compound, system, method, remark, stable charge with the Fermi level at the VBM of 4H-SiC [e], stable charge with the Fermi level at the CBM of 4H-SiC [e]
one Si atom replacing C in the vicinity of the SiO₂/4H-SiC(112̄0) interface, "in 4H-SiC, d = 6.8 Å from interface 1, site CN = 4 (Si)", TASK, one site in one model; shallow levels aren't counted, 1, 0.00